{"compound": "magnesium titanium cobalt carbide MgTiCo₆C₂", "space_group": "P4/mmm, tetragonal", "system": "uniaxial [100] strain of +2%", "method": "MACE-MPA-0 (machine-learned potential)", "energy relative to the unstrained cell [meV/atom]": 3.819, "uniaxial stress, positive in tension [GPa]": 5.707}
{"compound": "Fe-Co-Ni compound Fe₄Co₃Ni", "space_group": "Im3̄m, cubic", "system": "uniaxial [111] strain of +1%", "method": "PET-OMat-S (machine-learned potential)", "energy relative to the unstrained cell [meV/atom]": 1.003, "uniaxial stress, positive in tension [GPa]": 2.750}
{"compound": "CuPt-ordered InGaSb2", "space_group": "R3m", "system": "+1% uniaxial strain along [11-20]", "method": "PBEsol", "energy relative to the unstrained cell [meV/atom]": 0.562, "uniaxial stress, positive in tension [GPa]": 0.578}
{"compound": "Fe-Pt-Pd-Ni compound FePtPd₃Ni₃", "space_group": "P4̄m2, tetragonal", "system": "+0.75% shear, axes [001] and [100]", "method": "EAM (force field)", "energy relative to the unstrained cell [meV/atom]": 0.180, "shear stress [GPa]": 0.592}
{"compound": "Ge₂SSe₃", "space_group": "C2, monoclinic", "system": "uniaxial [001] strain of -0.8%", "method": "r2SCAN", "energy relative to the unstrained cell [meV/atom]": 0.129, "uniaxial stress, positive in tension [GPa]": -0.179}
{"compound": "BN", "system": "atomically thin sheet, uniaxial Δa/a_0 = +1.2%, with a the shortest lattice vector", "method": "HSEsol", "remark": "doubtful: it includes the strain energy of another functional's geometry", "energy relative to the unstrained cell [meV/atom]": 8.537}
{"compound": "Ba2ZrTiO6", "space_group": "P4/mmm", "system": "+4.5% uniaxial strain along [001]", "method": "PET-OMat-S+D3(BJ) (machine-learned potential)", "energy relative to the unstrained cell [meV/atom]": 9.522, "uniaxial stress, positive in tension [GPa]": 3.690}
{"compound": "gallium aluminum phosphide GaAlP₂", "space_group": "Pmn2₁, orthorhombic", "system": "biaxial ε_∥ = +1.5%, (001) plane", "method": "PBEsol", "energy relative to the unstrained cell [meV/atom]": 3.560, "mean in-plane stress, positive in tension [GPa]": 1.905}
{"compound": "thallium chromium manganese chloride Tl₂CrMnCl₆", "space_group": "P4/mmm, tetragonal", "system": "uniaxial [100] strain of -1%", "method": "PET-OMat-S (machine-learned potential)", "energy relative to the unstrained cell [meV/atom]": 0.340, "uniaxial stress, positive in tension [GPa]": -0.435}
{"compound": "strontium iridium vanadium oxide Sr₂IrVO₆", "space_group": "I4/m, tetragonal", "system": "biaxial ε_∥ = +3%, (110) plane", "method": "PET-OMAD-S+D3(BJ) (machine-learned potential)", "energy relative to the unstrained cell [meV/atom]": 22.34, "mean in-plane stress, positive in tension [GPa]": 10.12}
{"compound": "GeSiS4", "space_group": "I-4", "system": "+1.2% uniaxial strain along [110]", "method": "MACE-MPA-0+D3(BJ) (machine-learned potential)", "energy relative to the unstrained cell [meV/atom]": 0.310, "uniaxial stress, positive in tension [GPa]": 0.359}
{"compound": "Sb2Te3", "space_group": "R-3m", "system": "-1% biaxial strain in the (0001) plane", "method": "r²SCAN+rVV10", "energy relative to the unstrained cell [meV/atom]": 1.644, "mean in-plane stress, positive in tension [GPa]": -0.783}